| Crystal | Symmetry | Case | Method | Result |
|---|---|---|---|---|
| NbP2 | C2/m | +1% biaxial strain in the (001) plane | PBEsol | E(ε) − E(0) 3.088 meV/atom; average in-plane stress (tensile positive) 3.145 GPa |
| trigonal BaMgAg2V2O8 | P-3, trigonal | +0.75% uniaxial strain along [1-100] | PET-OMAD-S (machine-learned potential) | E(ε) − E(0) 0.211 meV/atom; applied uniaxial stress (σ > 0 for tension) 0.674 GPa |
| w-boron nitride | - | +3.38% shear strain between [1-100] and [11-20] | PBEsol | E(ε) − E(0) 8.473 meV/atom; τ 13.66 GPa |
| tetragonal K4GaBr5 | I4, tetragonal | +2% biaxial strain in the (001) plane | r²SCAN | E(ε) − E(0) 3.270 meV/atom; average in-plane stress (tensile positive) 0.706 GPa |